Mg5CdO6 (P2/m) by PBE → direction-averaged hole mass mh (harmonic mean) 1.121 m_e
CdRh2O4 (Fd-3m) by PBE → direction-averaged hole mass mh (harmonic mean) 2.558 m_e
ordered Cd0.8Hg0.2S (Imm2), +3% biaxial strain parallel to (001), zero out-of-plane strain by PBEsol → direction-averaged hole mass mh (harmonic mean) 0.183 m_e, strain energy 16.77 meV per atom, ⟨σ∥⟩ (tension positive) 3.385 GPa
Ba2ZrGeO6 (Amm2) by LDA → direction-averaged hole mass mh (harmonic mean) 1.415 m_e
RbHg2BO3F2 (R32) by mBJ (remark: doubtful) → direction-averaged hole mass mh (harmonic mean) 2.683 m_e
BiTeI, nanosheet by r2SCAN → direction-averaged hole mass mh (harmonic mean) 0.767 m_e, mean 2D Young's modulus 27.89 N/m
Ag2Nb8O21 (C2/m) by PBEsol (remark: doubtful) → direction-averaged hole mass mh (harmonic mean) 2.314 m_e
K2LiVS4 (Fddd), +1% (001) biaxial strain by PBEsol+U → direction-averaged hole mass mh (harmonic mean) 1.725 m_e
K2TaNbO6 (P4mm), +2% biaxial strain in the (001) plane, other dimensions held by vdW-DF-C09 (remark: doubtful) → direction-averaged hole mass mh (harmonic mean) 1.473 m_e
ordered Hf0.25Ti0.75O2 (C222), 12 GPa by PBEsol (remark: doubtful) → direction-averaged hole mass mh (harmonic mean) 1.894 m_e
Li2InFeO4 (F222) by PBE (remark: doubtful) → direction-averaged hole mass mh (harmonic mean) 1.449 m_e
TiGe3O8 (Immm) by r2SCAN → direction-averaged hole mass mh (harmonic mean) 1.526 m_e
Pb2HfZrO6 (I4mm), at 5 GPa by optB88-vdW → direction-averaged hole mass mh (harmonic mean) 0.533 m_e
BiScO3 (Pnma), +3% [100] uniaxial strain by PBEsol (remark: doubtful) → direction-averaged hole mass mh (harmonic mean) 0.999 m_e
RbCdI3 (P63mc) by LDA (remark: doubtful) → direction-averaged hole mass mh (harmonic mean) 0.589 m_e
AgInW2O8 (P2) by PBE+U (remark: doubtful) → direction-averaged hole mass mh (harmonic mean) 2.460 m_e
ordered Ge0.5Si0.5O2 (C2), +1.5% biaxial strain parallel to (001), zero out-of-plane strain by PBEsol (remark: doubtful) → direction-averaged hole mass mh (harmonic mean) 3.173 m_e
Hf2ZrO6 (P-3m1) by r2SCAN+rVV10 → direction-averaged hole mass mh (harmonic mean) 0.709 m_e
ScAlGa2O6 (Cm) by PBE (remark: doubtful) → direction-averaged hole mass mh (harmonic mean) 2.432 m_e
Cu3Sc2AlO6 (C2/m) by LDA (remark: doubtful) → direction-averaged hole mass mh (harmonic mean) 3.106 m_e
Pb2ZrSnO6 (Amm2), with the lattice vectors of Pb2TiSnO6 by PBEsol → direction-averaged hole mass mh (harmonic mean) 0.532 m_e
CaZnO2 (R3m), R3m ordering, 38% unlike pairs by LDA (remark: doubtful) → direction-averaged hole mass mh (harmonic mean) 1.092 m_e
ordered TlMg0.5Zn0.5H3 (Fm-3m), +2.4% biaxial strain parallel to (110), zero out-of-plane strain by PBEsol (remark: doubtful) → direction-averaged hole mass mh (harmonic mean) 0.685 m_e
MgCd2Te3 (P3m1), -2.4% [11-20] uniaxial strain by PBEsol → direction-averaged hole mass mh (harmonic mean) 0.238 m_e, strain energy 2.508 meV per atom, σ_uniaxial (tensile > 0) -0.945 GPa